Simulation summary

compound  symmetry  theory  result
MoSi2-type Ti2Zn  -  r²SCAN  real part ε1 of the complex permittivity for 633 nm light 0.29; imaginary permittivity ε″ at 633 nm 33
LiBS2O8  Pc  r2SCAN with spin–orbit coupling  r2SCAN+SOC band gap 7.30 eV
Na3P  P6_3cm  r²SCAN  average Bader volume per Na atom 11.4 Å^3; average Bader volume per P atom 58.3 Å^3
C4H10Cl4O2W  Cc  r2SCAN+rVV10  net spin moment 0.10 μ_B/atom